Relaxed structures from a DFT study of the gas-phase ligand exchange SiBr(CH3)3 + Al(CH3)3 → Si(CH3)4 + Al(CH3)2Br

They can include metastable forms and fragments. Learned potentials proposed many of the starting structures.

The reactants' complex (1 Al, 1 Br, 6 C, 18 H and 1 Si atoms, singlet), relaxed in ωB97X-D3(BJ):
27
pbc="F F F"
C -2.059 -2.004 2.181
H -3.087 -2.338 1.962
H -2.1 -1.295 3.021
H -1.474 -2.881 2.496
Si -1.32 -1.212 0.672
C -2.192 0.351 0.194
H -3.238 0.121 -0.066
H -1.715 0.824 -0.676
H -2.19 1.075 1.023
C -1.126 -2.406 -0.733
H -0.599 -1.938 -1.577
H -2.119 -2.735 -1.082
H -0.559 -3.296 -0.418
Br 0.788 -0.633 1.319
Al 1.642 1.216 -0.456
C 3.528 1.009 0.053
H 3.704 1.239 1.118
H 4.166 1.7 -0.529
H 3.908 -0.01 -0.135
C 0.675 2.792 0.217
H 0.768 2.892 1.312
H 1.112 3.709 -0.219
H -0.399 2.805 -0.029
C 1.047 0.375 -2.136
H 1.461 0.943 -2.99
H -0.046 0.355 -2.281
H 1.423 -0.658 -2.24
